Computed values

[PBE0-D3(BJ)] gas-phase reaction B(CH2tBu)Cl2 → BCl2 + CH2tBu (remark: not checked against measurements): bond dissociation enthalpy at 298 K = 414.8 kJ/mol, reaction entropy at a temperature of 298 K and a pressure of 1 bar = 199 J/(mol K)
[one-shot HSE06 on r2SCAN+rVV10 orbitals and geometries] unsupported 6-cation-layer (001) slab cleaved from ferroelectric o-HfO2 (Pca21), polar axis c, with 1 × (F⁻ added on the positive face and O replaced by F on the negative face) per 26 Å² cell (remark: this method missed its lab check; the k-mesh can miss a band edge): E_vac − E_VBM(bulk) at the positive polar surface = 7.54 eV, bulk-referenced IP on the negative side of the polarization = 8.51 eV